Simulation summary

With HSE06 + spin-orbit coupling, we obtain for electrons in Sr2ZnMoO6 (space group I4/m) a maximum power factor divided by relaxation time at 300 K of 16 ×10¹⁰ W/(m K² s), a maximum power factor divided by relaxation time at 600 K of 35 ×10¹⁰ W/(m K² s) and a maximum power factor divided by relaxation time at 900 K of 42 ×10¹⁰ W/(m K² s).

With r2SCAN + spin-orbit coupling, we obtain for n-type carriers in orthorhombic lithium thioindate a maximum power factor divided by relaxation time at 300 K of 2.3 ×10¹⁰ W/(m K² s), a maximum power factor divided by relaxation time at 600 K of 6.2 ×10¹⁰ W/(m K² s) and a maximum power factor divided by relaxation time at 900 K of 11 ×10¹⁰ W/(m K² s).

Calculations on holes in CaCu2S2 (space group P-3m1) with r2SCAN + spin-orbit coupling yield a maximum power factor divided by relaxation time at 300 K of 15 ×10¹⁰ W/(m K² s), a maximum power factor divided by relaxation time at 600 K of 41 ×10¹⁰ W/(m K² s) and a maximum power factor divided by relaxation time at 900 K of 63 ×10¹⁰ W/(m K² s).

With r2SCAN + spin-orbit coupling, we obtain for hole-type charge carriers in Sr3MgTa2O9 (strontium magnesium tantalate) (space group P-3m1, trigonal) a maximum power factor divided by relaxation time at 300 K of 32 ×10¹⁰ W/(m K² s), a maximum power factor divided by relaxation time at 600 K of 60 ×10¹⁰ W/(m K² s) and a maximum power factor divided by relaxation time at 900 K of 72 ×10¹⁰ W/(m K² s).

With r2SCAN + spin-orbit coupling, we obtain for n-type carriers in SnBa2SbP (space group P21/m, monoclinic) (remark: The undoped crystal's own electrons and holes change the coefficient by 10 μV/K or more up to 10¹⁸ per cm³ at 300 K, up to 10¹⁹ at 600 K and up to 10²⁰ at 900 K, and the second set's often at heavier doping and lower temperature too. Those values hang on the gap, and on giving electrons and holes the same relaxation time. r2SCAN usually makes a gap too narrow. HSE06 gives these bands a gap of 0.23 eV) a maximum power factor divided by relaxation time at 300 K of 4.2 ×10¹⁰ W/(m K² s), a maximum power factor divided by relaxation time at 600 K of 16 ×10¹⁰ W/(m K² s) and a maximum power factor divided by relaxation time at 900 K of 29 ×10¹⁰ W/(m K² s).

With HSE06 + spin-orbit coupling, we obtain for hole-type charge carriers in SbO5As (space group C2/c, monoclinic) a maximum power factor divided by relaxation time at 300 K of 12 ×10¹⁰ W/(m K² s), a maximum power factor divided by relaxation time at 600 K of 15 ×10¹⁰ W/(m K² s) and a maximum power factor divided by relaxation time at 900 K of 16 ×10¹⁰ W/(m K² s).

Calculations on n-type carriers in Rb2P2S6 (space group Immm, orthorhombic) with HSE06 + spin-orbit coupling yield a maximum power factor divided by relaxation time at 300 K of 11 ×10¹⁰ W/(m K² s), a maximum power factor divided by relaxation time at 600 K of 22 ×10¹⁰ W/(m K² s) and a maximum power factor divided by relaxation time at 900 K of 28 ×10¹⁰ W/(m K² s).

With r2SCAN + spin-orbit coupling, we obtain for electrons in MgZnO2 (space group P3m1) a maximum power factor divided by relaxation time at 300 K of 2.2 ×10¹⁰ W/(m K² s), a maximum power factor divided by relaxation time at 600 K of 6.0 ×10¹⁰ W/(m K² s) and a maximum power factor divided by relaxation time at 900 K of 11 ×10¹⁰ W/(m K² s).

Calculations on n-type carriers in CdCs3Br5 (space group I4/mcm, tetragonal) with HSE06 + spin-orbit coupling yield a maximum power factor divided by relaxation time at 300 K of 2.7 ×10¹⁰ W/(m K² s), a maximum power factor divided by relaxation time at 600 K of 7.0 ×10¹⁰ W/(m K² s) and a maximum power factor divided by relaxation time at 900 K of 11 ×10¹⁰ W/(m K² s).

Calculations on n-type carriers in AlGaTe3 (space group Cc, monoclinic) with r2SCAN + spin-orbit coupling (remark: The undoped crystal's own electrons and holes change the coefficient by 10 μV/K or more up to 10¹⁸ per cm³ at 900 K, and the second set's often at heavier doping and lower temperature too. Those values hang on the gap, and on giving electrons and holes the same relaxation time. r2SCAN usually makes a gap too narrow. HSE06 gives these bands a gap of 1.23 eV) yield a maximum power factor per unit relaxation time (PF/τ) for Seebeck magnitudes ≥ 100 μV/K at 600 K of 13 ×10¹⁰ W/(m K² s) and a maximum power factor per unit relaxation time (PF/τ) for Seebeck magnitudes ≥ 100 μV/K at 900 K of 29 ×10¹⁰ W/(m K² s).

Calculations on electrons in Y3CuGeS7 (space group P63) with HSE06 + spin-orbit coupling yield a maximum power factor per unit relaxation time (PF/τ) for Seebeck magnitudes ≥ 100 μV/K at 300 K of 21 ×10¹⁰ W/(m K² s).

With r2SCAN + spin-orbit coupling, we obtain for n-type carriers in ordered CaHf0.5Zr0.5N2 (space group P2/m, monoclinic) (remark: The undoped crystal's own electrons and holes change the coefficient by 10 μV/K or more up to 10¹⁸ per cm³ at 900 K, and the second set's often at heavier doping and lower temperature too. Those values hang on the gap, and on giving electrons and holes the same relaxation time. r2SCAN usually makes a gap too narrow. HSE06 gives these bands a gap of 1.37 eV) a maximum power factor divided by relaxation time at 300 K of 10 ×10¹⁰ W/(m K² s), a maximum power factor divided by relaxation time at 600 K of 28 ×10¹⁰ W/(m K² s) and a maximum power factor divided by relaxation time at 900 K of 50 ×10¹⁰ W/(m K² s).